Simulation summary

formula  system  method  remark  result
w-AlN:Sc with Sc at 12.5% of cation sites  zero stress, one Al₄₂Sc₆N₄₈ special quasirandom structure (SQS), single-domain  HSE  -  elastic constant C11 365 GPa; elastic constant C12 145 GPa; elastic constant C13 123 GPa; elastic constant C33 306 GPa; elastic constant C44 114 GPa
sapphire (aluminium oxide)  carbon-on-oxygen substitution, ground-state configuration in each charge state  DD-r²SCAN  not checked against measurements  charge-state -2 relaxation volume, Fermi level pinned to the valence band edge 12.0 Å³; V_rel (q = -2, E_F = CBM) -4.1 Å³; strain derivative of the defect formation energy, dE_f/dε, for biaxial tension in the (001) plane, q = -2, E_F at the VBM -475 meV/%; minimum ∂E_form/∂ε over orientations, uniaxial tension along [100] with lateral relaxation, charge state -2, Fermi level at E_v -202 meV/%; max. dE_f/dε over orientations (uniaxial stress ∥ [100], tensile ε > 0, q = -2, E_F = E_VBM) -133 meV/%
the reaction Si3H8* → SiH3SiH2* + SiH3* on Si-terminated IrSi(011) (axes b < a < c)  -  harmonic transition-state theory on r²SCAN+rVV10//rev-vdW-DF2  the same calculation in rev-vdW-DF2 missed its lab check on barriers; it probably has a faster way to split; only an estimate, as no saddle converged  log10 k_fwd (s⁻¹) at 200 °C 13.0; log10 k_fwd (s⁻¹) at 300 °C 13.0; log10 k_fwd (s⁻¹) at 400 °C 12.7; log10 of the probability of reaction per surface impingement from the gas at 300 °C 0.0
an extra O atom in amorphous Ta4N5  mean over cells, no tunneling  r²SCAN + harmonic transition-state theory  not checked against measurements; a most stable site has a host atom moved to another place, and a lower one may have been missed; a lower path may have been missed; for H in metallic glasses such barriers are mostly above the measured ones; a learned potential made the glass; may be off by several orders of magnitude  log₁₀[D(25 °C)/(m²/s)] -63.4; log₁₀[D(100 °C)/(m²/s)] -52.0; log₁₀[D(400 °C)/(m²/s)] -31.8